DFT results

1. Y<sub>3</sub>InN<sub>4</sub> (space group I4/mmm): TASK calculated E<sub>g</sub>,dir^TASK − E<sub>g</sub>,fund^TASK 0.00 eV
2. Hg4Zn3Se2S5 (space group C2): TASK calculated E<sub>g</sub>,dir^TASK − E<sub>g</sub>,fund^TASK 0.00 eV
3. hafnium(IV) sulfide (space group P6<sub>3</sub>/mmc): TASK calculated E<sub>g</sub>,dir^TASK − E<sub>g</sub>,fund^TASK 0.85 eV
4. 3C-carborundum (space group F-43m): TASK calculated E<sub>g</sub>,dir^TASK − E<sub>g</sub>,fund^TASK 3.55 eV
5. 2H delafossite silver aluminium oxide: TASK calculated E<sub>g</sub>,dir^TASK − E<sub>g</sub>,fund^TASK 1.09 eV
6. NaZnAlS<sub>3</sub> (space group Pmn2<sub>1</sub>): TASK calculated E<sub>g</sub>,dir^TASK − E<sub>g</sub>,fund^TASK 0.06 eV
7. NaLi<sub>5</sub>Zn<sub>3</sub>S<sub>6</sub> (space group P31m): TASK calculated E<sub>g</sub>,dir^TASK − E<sub>g</sub>,fund^TASK 0.00 eV
8. W2As4Te3Se (space group Pm): TASK calculated E<sub>g</sub>,dir^TASK − E<sub>g</sub>,fund^TASK 0.32 eV
9. silicon monophosphide (space group R-3c): TASK calculated E<sub>g</sub>,dir^TASK − E<sub>g</sub>,fund^TASK 0.19 eV
10. WAs2Te2 (space group P3m1): TASK calculated E<sub>g</sub>,dir^TASK − E<sub>g</sub>,fund^TASK 0.00 eV
11. SnGeO<sub>3</sub> (space group R-3): TASK calculated E<sub>g</sub>,dir^TASK − E<sub>g</sub>,fund^TASK 0.97 eV
12. LaYZnGaGeAsO2 (space group R3m): TASK calculated E<sub>g</sub>,dir^TASK − E<sub>g</sub>,fund^TASK 0.06 eV
13. Ti<sub>3</sub>Sn<sub>7</sub>O<sub>20</sub> (space group Cmmm): TASK calculated E<sub>g</sub>,dir^TASK − E<sub>g</sub>,fund^TASK 0.00 eV
14. ZnBe<sub>3</sub>Te<sub>4</sub> (space group I2<sub>1</sub>2<sub>1</sub>2<sub>1</sub>): TASK calculated E<sub>g</sub>,dir^TASK − E<sub>g</sub>,fund^TASK 0.15 eV
15. NaLi<sub>2</sub>Ca<sub>3</sub>Mg<sub>3</sub>SbAs<sub>2</sub>Te<sub>3</sub> (space group P31m): TASK calculated E<sub>g</sub>,dir^TASK − E<sub>g</sub>,fund^TASK 0.38 eV
16. zirconium nitride fluoride (space group Pmmn): TASK calculated E<sub>g</sub>,dir^TASK − E<sub>g</sub>,fund^TASK 0.03 eV